| Crystal | Symmetry | System | Functional | Remark | Result |
|---|---|---|---|---|---|
| short-circuited capacitor of orthorhombic Pca2_1 Hf₀.₅Zr₀.₅O₂(001) with TaC(001) electrodes | - | 8 cation planes thick, ordered alloy, rock-salt TaC strained to fit the film, abrupt single-domain model, polarization counted from cubic fluorite, at the interface that the polarization points away from | r2SCAN+rVV10 | not checked against measurements; the electrode is strained by up to 5.3%; the film reconstructed here | height of the first electrode layer above the film's outermost cations 2.67 angstrom; Δz_buckling (first electrode layer) 0.13 angstrom; σ_Bader (electrode half next to the interface) 1.59 e/nm²; average Bader charge of the film's outermost O atoms -1.34 e; height of the film's outermost O atom relative to its last cation plane 0.66 angstrom |
| a-InGaZnO (In:Ga:Zn = 3:2:1) | - | In atom (bonded to 5 O; 3.78 Å from the defect) at an O vacancy holding two H (charge +2; as one H on metal and a hydroxyl; the missing O was bonded to 2 In, 1 Ga and 1 Zn; nearest metals Zn at 1.8 Å, Ga at 1.9 Å, In at 2.8 Å, In at 2.8 Å and In at 3.2 Å) | LAK on r2SCAN geometries | such values missed their lab check, which had only other elements; a learned potential made the glass | ¹¹⁵In quadrupolar coupling constant C_Q 270 MHz |
| amorphous In-Ga-Zn oxide (In:Ga:Zn = 2:1:1) | - | O atom (neighbours Ga at 1.82 Å (which has 4 O), In at 2.13 Å (6 O), In at 2.31 Å (5 O); 2.36 Å from the defect) at an O vacancy (charge 0; the missing O was bonded to 2 Ga and 1 Zn; nearest metals Ga at 1.4 Å, Ga at 1.5 Å, Zn at 2.1 Å, Ga at 2.8 Å and Ga at 3.7 Å), 1 eV broadening, energy scale calibrated to ZnO's measured peak | LAK with a full core hole on r2SCAN geometries | such values missed their lab check; a learned potential made the glass | oxygen K-edge photoabsorption onset (defined by σ reaching 0.25 Mb) 531.96 eV; O K-edge absorption centroid position in the 528–548 eV window 538.36 eV; O K-edge absorption peak energy (single peak) 534.4 eV |
| an adlayer of atomic H on Al/Cu-terminated η2-CuAl(001) (axes b < c < a) | - | 1.23 nm² cell | RPBE//rev-vdW-DF2 | not checked against measurements | mean reaction energy per adsorbate for forming the adlayer from H₂(g), at 0.8 nm⁻² -0.12 eV; mean reaction energy per adsorbate for forming the adlayer from H₂(g), at 4.1 nm⁻² 0.04 eV; mean reaction energy per adsorbate for forming the adlayer from H₂(g), at 6.5 nm⁻² 0.08 eV; mean reaction energy per adsorbate for forming the adlayer from H₂(g), at 8.1 nm⁻² 0.10 eV |
| gas-phase ligand exchange Rh(hfac)(CO)2 + Si2H6 → RhH(CO)2 + CF3C(O)CHC(CF3)OSiH2SiH3 | - | hfac: hexafluoroacetylacetonate | ωB97X-D3(BJ) | - | ΔS_r(T = 298 K, P = 1 bar) 50.0 J/(mol K); zero-point energy difference (products minus reactants) -2.4 kJ mol⁻¹ |
| reaction (CH3)2NNH2* → N(CH3)2* + NH2* on Rh(111) precovered with 1.3 hfac per nm² | - | 1.57 nm² cell, hfac: hexafluoroacetylacetonate | harmonic transition-state theory on rev-vdW-DF2 | this method missed its lab check on clean surfaces' barriers; may be too fast, as any rise to the separated fragments isn't counted | base-10 logarithm of the forward reaction rate constant in s⁻¹ at 200 °C 8.7; base-10 logarithm of the forward reaction rate constant in s⁻¹ at 300 °C 9.7; base-10 logarithm of the forward reaction rate constant in s⁻¹ at 400 °C 10.4 |
| non-crystalline In-Ga oxide of metal composition In:Ga = 1:5 | - | O atom (bonded to 1 In and 2 Ga; 2.89 Å from the defect) at an O vacancy holding one H (charge -1; as H on metal; the missing O was bonded to 3 Ga; nearest metals Ga at 1.6 Å, Ga at 1.8 Å, Ga at 2.5 Å, Ga at 3.4 Å and Ga at 3.6 Å) | HSE06 on r2SCAN geometries | such values missed their lab check; a learned potential made the glass; metals trap two of the electrons, and in HSE06 such forms are almost never as stable as charge +1 | ¹⁷O C_Q 5.65 MHz |
| clean platinum (111) surface | - | reaction AlMe2(OiPr) → AlMe(OiPr)* + Me* (dissociative adsorption), surface cell area 1.07 nm² | r2SCAN+rVV10 | its electronic state is in doubt; the saddle covers only a later part of the step | transition-state interatomic distance of the Al–C bond broken in the reaction 2.82 angstrom; lower bound on the imaginary vibrational wavenumber of the transition state 54 1/cm |
| an extra Pd atom in amorphous NbN | - | relaxed from the largest voids, mean over sites | PBEsol on r2SCAN geometries | not checked against measurements; a learned potential made the glass; the glass settled further at some sites | solution energy referenced to bulk Pd 0.35 eV |
| single Ta adatom on a MoSe₂ monolayer | - | - | r2SCAN+rVV10 | this method missed its lab check on metal adatoms; one such structure, met by chance | atomic adsorption energy with respect to the isolated atom, once incorporated into or reconstructing the surface -5.301 eV |
| (01-12) GaF₃ at the fivefold site | - | ligand transfer F* + SiCl4 → Cl* + SiFCl3, which hands Cl to a top Ga atom (originally bonded to 5 F), surface unit cell of 2.01 nm² | HSE06-D3(BJ)//r2SCAN+rVV10 | not checked against measurements | E(most strongly bound state found) − E(separated reactants) -1.63 eV; ΔE_r from the lowest-energy bound state found to the separated products 0.88 eV |
| F-terminated m-HfO₂(-111) (18.3 F nm⁻²) | - | C atom (bonded to H, O and 2 C) of intact adsorbed AlMe2(OiPr), areal coverage of 0.76 per square nanometer | r2SCAN on r2SCAN+rVV10 geometries | the surface is metastable, as it has a lower form; a bond of the surface opens | Bader effective charge of carbon in the ground state 0.43 e; Bader charge on C in the core-hole state, including the charge of the hole -0.61 e; gain in QTAIM electron population of the adsorbate due to the core hole (exaggerates the charge transfer) 0.13 |
| 2H-phase MoS₂ (P63/mmc) with 4.17% Os-for-Mo substitution (dopant concentration 7.7×10²⁰ cm⁻³) | - | 3D bulk layered phase, charge-neutral ordered dopants, undoped r2SCAN+rVV10 cell, mm2 dopant site, no spin-orbit | HSE06 on r2SCAN+rVV10 geometries | not checked against measurements | ΔE_C on doping (host-core aligned) -0.020 eV; conduction-band-edge spectral weight after doping 71 %; atom-projected weight of Os at the conduction band edge E_C 1.0 % |
| OH⁻ attack on a Ga(OH)F(H₂O)-NHGa(OH)₂(H₂O) cluster representing GaN with Ga–N bond rupture in aqueous medium | - | reactants plus 3 explicit H2O, etchant conc. 1 M, hydrolysis route | LC-ωPBE-D3(BJ)/SMD//B3LYP-D4 | this method missed its lab check; the change with temperature is unreliable; the metal has fewer neighbors than in many solids, so may react far more easily than its film; the metal may hold too few waters; ωB97M-V's barriers on metals are below measured ones; forms with a further bridge, which can be much lower, were left out | log10 of the pseudo-first-order Eyring rate constant per bond in s⁻¹ at 80 °C and 1 mol/L etchant 4.2 |
| bare TiSi₂ (001) substrate (C54 phase) | - | O atom (bonded to C and Si, and to Ti of the surface) of intact adsorbed SiMe3(OMe), areal coverage of 0.64 per square nanometer | RPBE ΔSCF on r2SCAN+rVV10 geometries | its lab check passed, but had no case like this; the thin slab distorts; the surface is metastable, as it has a lower form; at best metastable, as a reacted form is lower; a bond of the surface opens | binding energy of the O 1s photoemission line (zero at the Fermi level, calibrated using one measured line) 533.53 eV |
| ordered Hf₀.₅Zr₀.₅O₂ | Pc | Si_Hf–C_O center, polar orthorhombic phase, Hf and Zr in alternate (001) planes, charge -1, spin 1/2, on the O site with 2 Hf and 2 Zr at a mean 2.19 Å, about C1 symmetry, nucleus: O with 2 Zr at 2.03 to 2.12 Å and 1 Hf at 2.04 Å, 2.48 Å from the atom with the most spin | HSE06 hybrid DFT | this charge is never the stable one | p-orbital spin population in the atom's PAW sphere 0.047 electrons |